Simulation summary

Crystal, System, Functional, Remark, Result
bare Ru(0001), "reaction Ru(EtCp)2 → C14H17Ru* + H* (by C-H scission; Ru(EtCp)2 = bis(ethylcyclopentadienyl)ruthenium) at a full inhibitor layer of ethanol (bound by EtOH → C2H5O* + ½ H2; 5.7 per nm²), 1.57 nm² cell", rev-vdW-DF2//r²SCAN+rVV10, "not checked against measurements; the inhibitors move aside, over an unknown barrier", "energy of the transition state with respect to the separated reactants 1.09 eV; energy barrier with respect to the adsorbed state 1.65 eV; ΔETS = ETS(with inhibitor) − ETS(without inhibitor), best site on each surface 2.93 eV; final-state energy with products adsorbed, relative to reactants at infinite separation 0.24 eV"
amorphous Si4O5N2, "reaction Si-N + HF → Si-F + H-N of one molecule with one Si-N bond, at one 1.73 Å bond picked as typical, with the attacked Si bonded to 2 O and 2 N, and the leaving N to 3 Si at angles of 107° and 129° to the bond", PBE0-D3(BJ) on r²SCAN+rVV10 geometries, "barely checked against measurements; a learned potential made the glass; probably about 0.2 eV too low, to judge by coupled cluster on molecules; the attacked bond doesn't fully break", ETS (vs. free gas + empty glass) 1.02 eV; energy barrier relative to the most stable pre-reaction complex at the bond 1.37 eV
bare tungsten(110), "reaction [C4H12NSi]* + Zr(NMe2)4 → NMe2* + [C4H12NSi]Zr(NMe2)3* (Zr(NMe2)4 = tetrakis(dimethylamido)zirconium) at a full inhibitor layer of bis(dimethylamino)dimethylsilane (bound by SiMe2(NMe2)2 → SiC4H12N* + C2H6N*; 1.3 per nm²), cell footprint 1.48 nm²", optB88-vdW//r²SCAN+rVV10, "not checked against measurements; from a constrained structure, not a true saddle", energy of the transition state with respect to the separated reactants 2.15 eV; energy barrier with respect to the adsorbed state 3.12 eV
a-HfO2 slab with 6.7 surface OH per nm², "reaction O-H* + HfCp(NMe2)3 → O-Hf(C5H5)(NMe2)2* + HNMe2 (HfCp(NMe2)3 = (cyclopentadienyl)tris(dimethylamido)hafnium) at a full inhibitor layer of CF3COOH (bound by CF3COOH + OH* → C2O2F3* + H2O; 4.2 per nm²), cell footprint 1.19 nm²", HSE06-D3(BJ)//r²SCAN+rVV10, not checked against measurements; an unconfirmed saddle; one patch of a glass that a learned potential made, "energy of the transition state with respect to the separated reactants 1.00 eV; energy barrier with respect to the adsorbed state 1.60 eV; ΔETS = ETS(with inhibitor) − ETS(without inhibitor), best site on each surface 2.75 eV"
a-Al2O3 slab with 7.2 surface OH per nm², "reaction [CHO2]* + Mo(CO)6 → [CHO2]Mo(CO)5* + CO at a full inhibitor layer of HCOOH (bound by HCOOH + OH* → CHO2* + H2O; 4.5 per nm²), less one molecule per cell,, cell footprint 1.11 nm²", rev-vdW-DF2//r²SCAN+rVV10, not checked against measurements; an unconfirmed saddle; one patch of a glass that a learned potential made; the slab has a lower form, energy of the transition state with respect to the separated reactants 0.85 eV; energy barrier with respect to the adsorbed state 1.33 eV
amorphous Si3N4 surface with 4.3 NH2 nm⁻² and 4.3 NH nm⁻², "reaction [C2H3O2]* + HfCp(OMe)3 → OMe* + [C2H3O2]Hf(C5H5)(OMe)2 (HfCp(OMe)3 = (cyclopentadienyl)trimethoxohafnium) at a full inhibitor layer of acetic acid (bound by AcOH + NH2* → C2H3O2* + NH3; 4.3 per nm²), less one molecule per cell,, cell footprint 1.16 nm²", ωB97M-V//r²SCAN+rVV10, not checked against measurements; its edge-sharing tetrahedra may be unusually reactive; one patch of a glass that a learned potential made; the slab has a lower form, "energy of the transition state with respect to the separated reactants 0.44 eV; energy barrier with respect to the adsorbed state 1.58 eV; final-state energy with products adsorbed, relative to reactants at infinite separation -1.24 eV; reaction energy from the separated reactants to the separated products -0.28 eV"
"a-SiO2 (normal density, bond-switching model)", "reaction Si-O + HF → Si-F + H-O of one molecule with one Si-O bond, lowest of all such bonds tested", PBE0-D3(BJ) on r²SCAN+rVV10 geometries, "barely checked against measurements; the glass is a bond-switching model; probably about 0.2 eV too low, to judge by coupled cluster on molecules; the attacked bond doesn't fully break", ETS (vs. free gas + empty glass) 0.27 eV
hydroxylated m-ZrO2(-111) with 4.5 × 10¹⁴ bridging OH/cm², "reaction O-H* + butanal → O-(butanal·H)*, cell footprint 1.33 nm²", HSE06-D3(BJ)//r²SCAN+rVV10, r2SCAN+rVV10 missed its lab check on barriers, energy of the transition state with respect to the separated reactants -0.68 eV
clean TiN(100) surface, "reaction [C6H6N]* + Ru(dmbd)(CO)3 → [C6H6N]Ru(dmbd)(CO)2* + CO (Ru(dmbd)(CO)3 = tricarbonyl(2,3-dimethylbutadiene)ruthenium) at a full inhibitor layer of aniline (bound by aniline → C6H6N* + ½ H2; 4.5 per nm²), less one molecule per cell,, cell footprint 1.78 nm²", optB88-vdW//r²SCAN+rVV10, not checked against measurements; an unconfirmed saddle, energy of the transition state with respect to the separated reactants 1.55 eV; energy barrier with respect to the adsorbed state 2.23 eV
a-TiO2 slab with 4.1 surface OH per nm², "reaction Ru(tmm)(CO)3 → Ru(tmm)(CO)2* + CO (Ru(tmm)(CO)3 = tricarbonyl(trimethylenemethane)ruthenium) at a full inhibitor layer of acetic acid (bound by AcOH + OH* → C2H3O2* + H2O; 4.1 per nm²), cell footprint 1.46 nm²", rev-vdW-DF2//r²SCAN+rVV10, not checked against measurements; an unconfirmed saddle; one patch of a glass that a learned potential made, "energy of the transition state with respect to the separated reactants 1.28 eV; energy barrier with respect to the adsorbed state 1.97 eV; ΔETS = ETS(with inhibitor) − ETS(without inhibitor), best site on each surface 0.23 eV"
phosphosilicate glass with one P to eight Si (modelled as Si32P4O74), "reaction Si-O + HCl → Si-Cl + H-O of one molecule with one Si-O bond, at one 1.63 Å bond picked for a low product, with the attacked Si bonded to 4 O, and the leaving O to 2 Si at an angle of 137° to the bond", r²SCAN on r²SCAN+rVV10 geometries, "barely checked against measurements; the glass is a bond-switching model; probably about 0.2 eV too low, to judge by coupled cluster on molecules", ETS (vs. free gas + empty glass) 2.46 eV
bare copper(111), "reaction [CH3O3S]* + HfCl4 → Cl* + [CH3O3S]HfCl3* at a full inhibitor layer of methanesulfonic acid (bound by MeSO3H → CH3SO3* + ½ H2; 5.4 per nm²), cell footprint 1.48 nm²", rev-vdW-DF2//r²SCAN+rVV10, not checked against measurements; the reference layer relaxed to a lower form, "energy of the transition state with respect to the separated reactants 0.44 eV; energy barrier with respect to the adsorbed state 1.35 eV; final-state energy with products adsorbed, relative to reactants at infinite separation -1.39 eV"